First-principles data

formula & symmetry & case & method & remark & result \\
\hline
surface reaction CH3CH(CH2)NC(CH3)O(ads) + O(ads) → CH3CH(CH)NC(CH3)O(ads) + OH(ads) on Co(0001) & - & - & rev-vdW-DF2 & - & C-H separation at the saddle point for the dissociating bond 1.49 Å; forming H-O bond distance at the TS 1.25 Å; ν_imag of the transition state (magnitude, slab frozen) 1558 cm⁻¹; net atomic Bader charges summed over the adsorbate in the transition state -1.63 e; zero-point energy correction to the forward activation energy -0.14 eV \\
clean Si(111)-2×2 with adatoms & - & band of the scissor of SiH2 bonded to Cl and Si (one mode per cell) at the reacting site after the step SiH2Cl2(g) → SiH2Cl* + Cl* (at an adatom and the nearest rest atom (bare Si and bare Si)), 1.5 nm² cell & r²SCAN+rVV10 & the product may have lower forms & ν̃_harm 921 cm⁻¹; harmonic frequency with H replaced by D 666 cm⁻¹ \\
hydroxylated anatase TiO2(001), with 4.7 terminal OH per nm² & - & surface Ti atom (bonded to 4 O, and to N of the adsorbate; 1.5 Å below the adsorbate-free surface's top heavy atom) beside the adsorbed product of the step OH* + aniline → NHPh* + H2O, coverage 0.78 per nm² & HSE06 ΔSCF on r²SCAN+rVV10 geometries & the real surface's full reconstruction is left out; its calibration, in a metal, may not carry over; the product may have lower forms; less sure for a transition metal in a compound & EB(Ti 2p3/2) (adsorbate-free surface E_vac = 0, calibrated to one experimental line) 462.43 eV \\
reduced-density amorphous InGaZnO4 (ρ = 5.24 g cm⁻³) & - & O atom (bonded to 2 In and 1 Ga at 1.89 to 2.22 Å), defect-free, quenched sample 1 & LAK on r²SCAN geometries & such values missed their lab check; a learned potential made the glass & electric quadrupole coupling constant C_Q of the O-17 nucleus 5.01 MHz \\
clean Ru(0001) & - & surface Ru atom (bonded to 9 Ru, and to P of the adsorbate; 0.1 Å above the adsorbate-free surface's top heavy atom; one of 3 alike) beside reacted PCl3 (split into P (on Ru) and 3 × Cl (on Ru)), coverage 0.99 per nm² & PBEsol ΔSCF on r²SCAN+rVV10 geometries & its lab check passed, but had no case like this; other products may be lower & Ru 3d5/2 core-level binding energy relative to EF (calibrated against one experimental peak) 279.71 eV; ΔBE(Ru 3d5/2) vs. the substrate peak -0.28 eV \\
gas-phase reaction Ru(EtCp)(dmpd) + Si(NH2)4 → Ru(NHSi(NH2)3)(dmpd) + EtCpH & - & second reactant: a molecular model of an amino group; surface modeled: silicon nitride; EtCpH: 1-ethylcyclopentadiene, dmpd: 2,4-dimethylpentadienyl & transition-state theory with Eckart tunneling on PBE0-D3(BJ)//ωB97X-D3(BJ) & not checked against measurements; another of the model's groups binds in the highest saddle, which may lie too low & common logarithm of the high-pressure limiting rate coefficient in cm³ molecule⁻¹ s⁻¹ at 100 °C -36.7; common logarithm of the high-pressure limiting rate coefficient in cm³ molecule⁻¹ s⁻¹ at 200 °C -32.4; common logarithm of the high-pressure limiting rate coefficient in cm³ molecule⁻¹ s⁻¹ at 300 °C -29.6; common logarithm of the high-pressure limiting rate coefficient in cm³ molecule⁻¹ s⁻¹ at 400 °C -27.6 \\
gas-phase dissociative electron attachment e⁻ + SiHEt → SiH + C2H5⁻ & - & - & ωB97M-V//ωB97X-D3(BJ) & not checked against measurements & thermochemical reaction threshold ΔE(0 K) 3.25 eV \\
intermediate in the gas-phase exchange of ligands between TaBr5 and AlH3 to give TaHBr4 and AlH2Br & - & singlet, with both the old and the new bonds & r²SCAN-D4//ωB97X-D3(BJ) & not checked against measurements & H − H(separated reactants) at 298 K -129.4 kJ mol⁻¹ \\
F_O in amorphous Ga-Zn oxide (Ga:Zn = 1:5) & - & at an O site originally bonded to Ga at 1.82 Å, Ga at 1.84 Å, Zn at 1.98 Å, Fermi level at the conduction band minimum, against ½F2 and ½O2 & HISS & a learned potential made the glass; not checked against measurements; one site in one model & formation energy in charge state +1 0.13 eV \\
quartz (silicon(IV) oxide) & #154 & Nb-on-Si substitution (NbSi) & DD-RSH-CAM & this method missed its lab check on levels & zero-phonon line energy E_ZPL for capture of a hole by the defect with charge 0 6.48 eV; E_rel (h⁺ capture at q = 0) 1.63 eV; average phonon energy ⟨ħω⟩ for hole trapping at a defect of charge 0 101 meV; Huang–Rhys factor (lower bound) for hole capture in the 0 charge state 16.1; classical energy barrier for hole capture by multiphonon emission at charge 0 3.61 eV; luminescence peak if a centre of charge 0 captures a hole radiatively 4.85 eV \\
wurtzite gallium mononitride & - & Hg-on-Ga substitution (HgGa), charge -1, no free-carrier scattering, averaged over directions & PBEsol (partly with r²SCAN force constants) + T-matrix and Boltzmann transport & the same calculation in r2SCAN missed its lab check on dopants that give free carriers; the defect's scattering is probably a little low; from a small supercell, whose images affect the defect strongly & defect concentration nd that lowers κL by 10% at 300 K 2.1e+18 cm^-3; defect concentration nd that lowers κL by 50% at 300 K 5.5e+19 cm^-3 \\
bare RuAl(110) surface & - & Si atom (bonded to C and 3 Cl) of intact adsorbed SiMeCl3, coverage 1.00 per nm² & r²SCAN ΔSCF on r²SCAN+rVV10 geometries & its lab check passed, but had no case like this; at best metastable, as a reacted form is lower & Si 2p3/2 core-level binding energy relative to EF (calibrated against one experimental peak) 102.98 eV \\
N-covered fcc Rh(100), 7.8 N atoms nm⁻², random deposition followed by annealing & - & mean of 2 samples, 116 Å² surface cell & PBEsol + Boltzmann transport & the same calculation in r2SCAN missed its lab check & diffuse scattering fraction 1 - p (0 for specular scattering) 0.753; resistivity size-effect coefficient per surface, Δρ × t, thick-film limit 5.05 μΩ cm nm \\
an O vacancy with added 2 H near the interface of amorphous Al2O3 on amorphous In3GaZn2O8 & - & 0.4 Å into the amorphous In3GaZn2O8 from interface 1 & HSE06 & one site in one model; the passivant doesn't stay bonded at the defect & net spin moment, q = +3 1 μB; highest Hirshfeld atomic spin density, on Ga, q = +3 0.44 μB \\
a-Si4O5N2 & - & reaction Si-O + NH3 → Si-NH2 + H-O of one molecule with one Si-O bond, at one 1.61 Å bond picked as typical, with the attacked Si bonded to 3 O and 1 N, and the leaving O to 2 Si at an angle of 149° to the bond & r²SCAN on r²SCAN+rVV10 geometries & not checked against measurements; a learned potential made the glass & energy of the unreacted molecule adjacent to the bond vs. the isolated molecule and guest-free glass 0.54 eV \\
WO2Cl adsorbed on W(110) & - & - & RPBE//rev-vdW-DF2 & the same calculation in rev-vdW-DF2 missed its lab check & adsorption energy E_ads (negative = bound) -3.93 eV; ΔE_form (ref. W(s), HCl(g), H2O(g), H2(g)) -2.61 eV \\
hydroxylated monoclinic ZrO2(-111), with 4.5 bridging OH per nm² & - & reaction Ru(tmm)(CO)3 → Ru(tmm)(CO)2* + CO (Ru(tmm)(CO)3 = tricarbonyl(trimethylenemethane)ruthenium), 1.33 nm² cell & r²SCAN+rVV10 & not checked against measurements & ΔE_rxn (separated reactants → adsorbed products) 0.33 eV; net reaction energy with reactants and products at infinite separation 0.45 eV; gaseous product desorption energy 0.12 eV \\
single gas-phase pair of neutral Ir and Pt atoms & - & lowest electronic state found, spin-unrestricted & scalar-relativistic r²SCAN & - & net unpaired electron count at an internuclear distance of 1.1 Å 3; net unpaired electron count at an internuclear distance of 1.2 Å 1; net unpaired electron count at an internuclear distance of 1.3 Å 1; net unpaired electron count at an internuclear distance of 1.4 Å 1; net unpaired electron count at an internuclear distance of 1.5 Å 1; net unpaired electron count at an internuclear distance of 1.6 Å 3 \\
dissociation of adsorbed N2H4 into adsorbed NH2NH and H on Ir(211) & - & - & harmonic transition-state theory on RPBE//rev-vdW-DF2 & - & log10 kf(200 °C) in s⁻¹ 6.7; log10 kf(300 °C) in s⁻¹ 7.8; log10 kf(400 °C) in s⁻¹ 8.6; log10 of the backward rate constant in site⁻¹ s⁻¹ at 300 °C and unit coverages 3.9; common logarithm of the reaction probability per molecule striking the surface from the gas at 300 °C -0.1 \\
w-GaN:Sc with Sc at 41.7% of cation sites & - & (0001) film at -2% biaxial strain, one quasi-random Ga28Sc20N48 cell, single domain & r2SCAN & not checked against measurements & elastic constant C11 288 GPa; elastic constant C12 150 GPa; elastic constant C13 131 GPa; elastic constant C33 258 GPa; elastic constant C44 64 GPa \\
theta-TaN & P-6m2 & In migration by the vacancy mechanism, path: the lowest for long-range travel within one plane, on Ta's site, paired with a vacancy of Ta & PBEsol & a rival form or path lies close; not checked against measurements & volume of migration, defined as +∂Em/∂p 1.6 Å3; slope of migration energy vs. tensile biaxial strain in the (001) plane -87 meV/%; lower limit over orientations of the slope of hopping barrier versus tensile strain, uniaxial loading along [100] -88 meV/%; highest change in migration barrier per unit tensile strain over all orientations, uniaxial stress along [100] 84 meV/% \\
Nb3P & #86 & - & r²SCAN+rVV10//rev-vdW-DF2 & not checked against measurements & enthalpy of formation at 298 K from solid Nb and black phosphorus (harmonic approximation) -0.740 eV per atom \\
gas-phase oxidative addition of HCl to Ru(CH2CHCHCH2)(CO)2 to form RuH(CH2CHCHCH2)Cl(CO)2 & - & - & PBE0-D3(BJ)//ωB97X-D3(BJ) & the same calculation in ωB97M-V missed its lab check on transition metals' reaction enthalpies; a species has a lower, rearranged form; the path may end in a higher isomer of the product & enthalpy of reaction at 298 K -91.8 kJ mol⁻¹ \\
H interstitial in an amorphous In-Ga mixed oxide (In:Ga = 1:5 by moles of metal) & - & 180-atom sample no. 2 & HSE06 (relaxed in HSE06) + transition-state theory with r²SCAN prefactors & a learned potential made the glass; the activation energy is too high, to judge by measurements & defect diffusivity at 100 °C in charge state +1, as log10(D in cm²/s) -19.5; defect diffusivity at 200 °C in charge state +1, as log10(D in cm²/s) -15.9; defect diffusivity at 300 °C in charge state +1, as log10(D in cm²/s) -13.5; defect diffusivity at 400 °C in charge state +1, as log10(D in cm²/s) -11.9 \\
NH2 adsorbed on Mo(110) precovered with 3.6 Br per nm² & - & 1.12 nm² cell & rev-vdW-DF2 & - & d_min(N–Mo), adsorbate N to surface Mo 2.17 Å; N–H bond length in the adsorbate 1.02 Å \\
FeSi-type RuSi & P213 & Sb on Si's site, with the pure elements as reservoirs & HSE06 & an unsure finite-size correction; not checked against measurements & midgap formation energy 2.31 eV; energetically most favorable charge state, Fermi level halfway between VBM and CBM 1 e; E_form at the VBM (q = +1) 1.93 eV; E_form at the VBM (q = 0) 2.35 eV \\
Sc-substituted polar orthorhombic ZrO2 with Sc on 6.25% of cation sites and 1.56% of the O sites vacant to compensate it & - & clamped to the polar phase's (111) plane at +1% biaxial strain, in its own lowest orientation, one quasi-random Zr30Sc2O63 cell & HSE06 on r²SCAN+rVV10 geometries & not checked against measurements & highest occupied state relative to that of the polar Pca2_1 film (anion alignment) 0.00 eV; conduction band edge relative to that of the polar Pca21 film, with levels aligned at the anions 0.00 eV \\
amorphous In-Ga-Zn oxide (In:Ga:Zn = 1:3:2) & - & O atom (bonded to 1 Ga and 3 Zn at 1.89 to 2.07 Å), defect-free, quenched sample 4 & HSE06 on r²SCAN geometries & such values missed their lab check; a learned potential made the glass & electric quadrupole coupling constant C_Q of the O-17 nucleus -2.07 MHz \\
atomic O adsorbed on fluorinated hexagonal La2O3(0001), with 15.0 F per nm² & - & coverage 0.83 per nm² & r²SCAN+rVV10 & not checked against measurements; the clean slab may have lower forms; one of several forms of this termination; the surface is metastable, as it has a lower form; a bond of the surface opens & adsorption energy (negative if bound) -2.85 eV; energy of adsorption from half an isolated O2 molecule -0.01 eV \\
interstitial O in non-crystalline Ga2O3 & - & at a site where it rests at charge 0 as a peroxide ion, with O bonded to Ga at 1.88 Å, Ga at 2.15 Å, and O bonded to Ga at 1.98 Å, Ga at 2.08 Å & HSE06 & a learned potential made the glass; not checked against measurements, and a related check on crystals missed; one site in one model & transition level ε(0/−2) measured from the VBM 1.67 eV \\
the gas-phase reaction GeH3(hmds) → GeH3 + hmds & - & hmds: bis(trimethylsilyl)amido & ωB97M-V//PBE0-D3(BJ) & not checked against measurements & reaction enthalpy for bond cleavage at 298 K 368.3 kJ mol⁻¹; Gibbs free energy of reaction at 298 K and 1 bar 312 kJ mol⁻¹; Gibbs free energy of reaction at 500 K and 1 bar 273 kJ mol⁻¹; Gibbs free energy of reaction at 700 K and 1 bar 235 kJ mol⁻¹ \\
a-HfO2 & - & one N2 molecule, at one cell's lowest site, centred 1.79 Å from the nearest atom of the undisturbed glass, closest contact N to O 2.26 Å & PBE0-D3(BJ) on r²SCAN+rVV10 geometries & not checked against measurements; a learned potential made the glass; bonds of the glass change; for the intact gas, which may also react with the glass & incorporation energy relative to the isolated gas species (negative if bound) 1.81 eV \\